According to r2SCAN+rVV10, tetragonal BaCdSb2 (I4/mmm, no. 139) has a unscreened plasma energy of free electrons of 3.28 eV, a least unscreened plasma energy over polarisations of 0.33 eV, a lowest plasmon of 11.62 eV, a sunlight absorbed by an opaque piece of 55 %, a daylight through a 10 nm film of 47 % and a width of hyperbolic range of 1.11 eV.

At the r2SCAN+U level, tetragonal BaFeF6 (I4/mmm, no. 139) shows a mean Bader basin volume (Ba) of 26.5 Å³, a mean Bader basin volume (Fe) of 6.3 Å³ and a mean Bader basin volume (F) of 16.7 Å³.

According to r2SCAN+rVV10, orthorhombic ordered CsLi2Sb0.5As0.5 (Pmm2, no. 25) has a distance to the next valence band of 0.31 eV.

At the r2SCAN meta-GGA level, orthorhombic Ag8Au4Bi (Pmm2, no. 25) shows a mean Bader charge (Ag) of 0.12 e, a mean Bader charge (Au) of -0.31 e and a mean Bader charge (Bi) of 0.25 e.

At the r2SCAN meta-GGA level, orthorhombic Sc2Rh5B4 (Fmmm, no. 69) shows a reflectance (450 nm) of 44 %, a reflectance (550 nm) of 54 %, a reflectance (633 nm) of 57 % and a reflectance (650 nm) of 57 %.

According to r2SCAN+rVV10, orthorhombic CsTmZnS3 (Cmcm, no. 63) has a quadrupole coupling size (Zn) of 13.4 MHz and a highest NQR line (Zn) of 4.02 MHz.

At the r2SCAN meta-GGA level, cubic LaPd4Ag (F-43m, no. 216) shows a field gradient Vzz (La) of 0.00 ×10²¹ V/m², a field gradient Vzz (Pd) of -6.84 ×10²¹ V/m², a field gradient's asymmetry (Pd) of 0.00, a quadrupole coupling size (Pd) of 109 MHz, a highest NQR line (Pd) of 32.7 MHz and a field gradient Vzz (Ag) of 0.00 ×10²¹ V/m².

According to r2SCAN meta-GGA, monoclinic Ca3Cu3(AsO4)4 (C2, no. 5) has an energy above hull of 29 meV/atom, a cohesive energy of 4.66 eV/atom and a density of 4.10 g/cm³.

At the r2SCAN+rVV10 shifted to the HSE06 gap level, monoclinic Na2Sn2S3 (Cm, no. 8) shows a refractive index at long wavelengths of 2.59, an electronic permittivity of 6.68, a refractive index at 589 nm of 3.04, a birefringence at long wavelengths of 0.206, a birefringence at 589 nm of 0.366 and an onset of direct absorption at 1 per μm of 2.07 eV.

According to r2SCAN shifted to the HSE06 gap, monoclinic Li3IrO4 (C2/m, no. 12) has a refractive index at 589 nm (at 22° from a) of 2.24, a refractive index at 589 nm (along b) of 2.63 and a refractive index at 589 nm (at 35° from c) of 3.10.

At the r2SCAN+rVV10 level, rhombohedral C27H34N6RuSi3 (R3, no. 146) shows a mean Bader charge (N) of -1.46 e, a mean Bader charge (H) of 0.04 e, a mean Bader charge (Ru) of -0.26 e, a mean Bader charge (Si) of 2.36 e and a mean Bader charge (C) of 0.03 e.

At the r2SCAN meta-GGA level, α-Ti2Se shows a bulk modulus of 133 GPa.

According to r2SCAN shifted to the HSE06 gap + spin-orbit coupling, PbAl2Cl8 (C2/c) has an onset of direct absorption at 1 per μm of 4.49 eV, a calculated onset above band gap of 0.03 eV, an onset of direct absorption at 10 per μm of 4.63 eV, a direct absorption at 589 nm of 0.00 per μm and an efficiency of an ideal solar cell 0.5 μm thick by direct absorption of 0.0 %.

According to r2SCAN meta-GGA, Au5Zn3 (Cmmm) has a permittivity at 633 nm (ε1) of -15 and a permittivity at 633 nm (ε2) of 10.

According to r2SCAN meta-GGA, Tl2Ra3O5Cl2 (I4/mmm) has a mean Bader basin volume (Tl) of 16.0 Å³, a mean Bader basin volume (Ra) of 28.1 Å³, a mean Bader basin volume (O) of 14.9 Å³ and a mean Bader basin volume (Cl) of 31.2 Å³.

At the r2SCAN meta-GGA level, YMg3Rh (P21/m) shows a states at the Fermi level of 0.43 per eV per atom.